Calculated properties

RPBE-D3//r2SCAN+rVV10 predicts that CoCp(CO)2 adsorbed on a free monolayer of h-BN (associative (non-dissociative) adsorption at 0.74 nm⁻²) (remark: not checked against measurements) has an adsorption energy, defined as E(adsorbate/surface) − E(surface) − E(free adsorbate) of -0.47 eV.
RPBE + harmonic transition-state theory on rescaled rev-vdW-DF2 geometries and vibrations gives inward diffusion of B at the Si/Ti-terminated Ti5Si3(0001) surface (2.1 B atoms/nm², from its most stable site up to 2.15 Å deep to that 2.15 to 4.3 Å deep) (remark: not checked against measurements) a log₁₀(k/s⁻¹) at 200 °C of -23.2, a log₁₀(k/s⁻¹) at 300 °C of -16.8 and a log₁₀(k/s⁻¹) at 400 °C of -12.3.
DFT-r2SCAN predicts that Al substituting for Mo at the coincidence interface of tetragonal MoSi2(110) with Ti-terminated TiN(111) (one solute atom per 0.71 nm², matched at 4:9 surface cells, rotated by 0.1°, TiN strained by 0.9% and 0.6%) (remark: not checked against measurements; an idealized interface, with no sites tried inside the TiN) has an E_seg at the most stable segregation site, relative to a substitutional site in bulk MoSi₂ (negative if bound) of -2.09 eV.
ωB97M-V with measured sublimation enthalpies predicts that the reaction Cu(P(CH3)3)Cp(g) + 25/2 O3(g) → Cu(s) + P(CH3)3(g) + 5 CO2(g) + 25/2 O2(g) + 5/2 H2O(g) (remark: this method missed its lab check) has a reaction enthalpy ΔH at T = 298 K of -51.34 eV.
r2SCAN-D4//ωB97X-D3(BJ) gives the reactant complex of the gas-phase protolysis Rh(hfac)(CO)2 + (CH3)3CNH2 → Rh((CH3)3CNH)(CO)2 + Hhfac (singlet; Hhfac: hexafluoroacetylacetone (enol), hfac: hexafluoroacetylacetonate) (remark: not checked against measurements) a relative enthalpy ΔH at 298 K (isolated reactants taken as zero) of -44.1 kJ/mol.
rev-vdW-DF2 on r2SCAN+rVV10 geometries predicts that the reaction Si-H + H2 → Si-H + H2 of one molecule with one Si-H bond in silicon-rich hydrogenated amorphous silicon nitride (SiN:H) with 13% H (modelled as Si52N56H16) (at one 1.48 Å bond picked as typical, with the attacked Si bonded to 1 H and 3 N, and the leaving H to 1 Si) (remark: not checked against measurements; the glass is a bond-switching model) has a relative energy ΔE of the reactant complex (free gas + empty glass = 0) of -0.09 eV.
transition-state theory on HSE06-D3(BJ)//r2SCAN+rVV10 gives the reaction AlCl3 → AlCl2* + Cl* (dissociative adsorption) on Si(100)-p(2×2), bare, with buckled dimers (lateral cell size 1.18 nm²) (remark: r2SCAN+rVV10 missed its lab check on barriers; a lower path may exist; the saddle may be that of another motion) a decadic logarithm of the unimolecular rate constant (s⁻¹) for reaction of the adsorbed complex at 100 °C of 5.8, a decadic logarithm of the unimolecular rate constant (s⁻¹) for reaction of the adsorbed complex at 200 °C of 7.3, a decadic logarithm of the unimolecular rate constant (s⁻¹) for reaction of the adsorbed complex at 300 °C of 8.2 and a decadic logarithm of the unimolecular rate constant (s⁻¹) for reaction of the adsorbed complex at 400 °C of 8.9.
rev-vdW-DF2//r2SCAN+rVV10 gives the removal of one surface atom as AlF3(g) on AlN(10-10) (one NH₂ per top Al, one H per top N) after HF adsorption of 6.5 nm⁻² (A = 0.93 nm² per surface cell) (remark: not checked against measurements; an upper bound) a lowest-energy removal cost among the sites examined, any ligands taken off the surface of 4.16 eV.
rev-vdW-DF2 predicts that CH₃CH(CH₃)OH* → CH₃C(CH₃)OH* + H* on Ir(111) precovered with 7.8 CO/nm² (lateral cell area: 1.03 nm²) (remark: the barrier may be too high, as the path starts above the reactants' lowest state; the layer rearranges into a higher form than its reference, and a lower one may exist; the barrier may be too low, as DFT didn't follow the whole path) has a C-H bond length in the transition state (breaking bond) of 1.80 Å, a ν‡ (magnitude of the imaginary frequency, fixed slab) of 166 cm-1, a net atomic Bader charges summed over the adsorbate in the transition state of 0.49 e and a zero-point energy contribution to the forward activation barrier of -0.16 eV.
DFT-r2SCAN gives cubic BN (F-43m) doped with Sn on 3.12% of the B sites (2.7×10²¹ cm⁻³) (periodically repeated neutral dopants, lattice constants fixed at the undoped r2SCAN values, no SOC) (remark: the same calculation in HSE06 missed its lab check) a theoretical carrier-induced bandgap shift at matched electron density (undoped host, uniform neutralising background) of -0.023 eV, a Drude effective mass of the pure host with as many conduction electrons on a homogeneous positive background of 0.441 m0 and an unscreened free-carrier plasma energy of the undoped crystal with as many electrons and a uniform neutralising background of 2.88 eV.
LAK ΔSCF on r2SCAN geometries gives a Ti atom (bonded to 6 N at 2.08 to 2.22 Å; bonded to the added N; in the electrode's outer plane) at interstitial N (2.2 Å into the amorphous HfO2 from the electrode's outer plane) in a stack of TiN(001)/a-HfO₂/TiN(001) MIM structure (remark: atoms' shifts narrowly missed their lab check; one small model of the interface; the stack has a lower, rebuilt form; includes a wider rearrangement of the stack) a Ti 2p core-level shift (CLS) referenced to the same atom in the defect-free cell of 0.28 eV.
PBEsol ΔSCF on r2SCAN+rVV10 geometries predicts that a surface Ru atom (bonded to 3 H and 9 Ru, and to N of the adsorbate; 0.2 Å above the adsorbate-free surface's top heavy atom) beside intact adsorbed (3-aminopropyl)triethoxysilane on H/Ru(0001) (1 ML, fcc hollow) (coverage 0.63 × 10¹⁴ cm⁻²) (remark: its lab check passed, but had no case like this; at best metastable, as a reacted form is lower) has a Ru 3d5/2 core-level binding energy relative to EF (calibrated against one experimental peak) of 279.99 eV and a Ru 3d5/2 BE shift from the substrate signal of -0.01 eV.
binary-encounter-Bethe (BEB) theory on G0W0 levels//ωB97X-D3(BJ) gives gaseous ZrCl(NMe2)2 (name: chlorobis(dimethylamido)zirconium) (remark: not checked against measurements) a peak total electron-impact ionisation cross-section of 26.4 Å² and an electron energy at which the ionization cross section peaks of 70 eV.
ωB97M-V/C-PCM//B3LYP-D4 predicts that Ga-Sb bond oxidation in an aqueous medium with Br₂ as the oxidizing agent (GaSb represented by a GaCl₂(H₂O)-SbH₂ cluster) (stepwise oxidation mechanism, 3 additional explicit waters, etchant concentration 1 mol/L) (remark: this method missed its lab check; the change with temperature is unreliable; a deeper minimum may come first, from which it would be higher; rough, as its top isn't a saddle; the metal has fewer neighbors than in many solids, so may react far more easily than its film; the metal may hold too few waters; ωB97M-V's barriers on metals are below measured ones) has a log10 of the pseudo-first-order Eyring rate constant per bond in s⁻¹ at 80 °C and 1 mol/L etchant of 10.7.
harmonic transition-state theory on rev-vdW-DF2 gives the reaction AlH2(CH3O)* → AlH(CH3O)* + H* on Al-terminated D023-ZrAl3(110) (remark: this method missed its lab check on barriers) a lg(k_fwd/s⁻¹) at 200 °C of 11.1, a lg(k_fwd/s⁻¹) at 300 °C of 11.5, a lg(k_fwd/s⁻¹) at 400 °C of 11.8, a base-10 logarithm of the per-site reverse rate constant in s⁻¹ at 300 °C and unit coverages of 12.0 and a log10 of the reaction probability per gas-surface collision at 300 °C of 0.0.
r2SCAN ΔSCF on HSE06 geometries predicts that an O atom (bonded to 2 Si at 1.75 Å and 1 Hf at 2.19 Å; 4.4 Å from the defect's centre; 0.3 Å into the amorphous SiO2 from the interface) at an O vacancy (charge +2; 1.9 Å into the amorphous SiO2 from the interface) in a stack of monoclinic HfO₂(001) film on an amorphous SiO₂ substrate (remark: atoms' shifts narrowly missed their lab check; one small model of the interface; includes a wider rearrangement of the stack; includes this model's interface dipole) has an O 1s binding energy shift with respect to the average peak position within the monoclinic HfO₂ without the defect of 3.15 eV.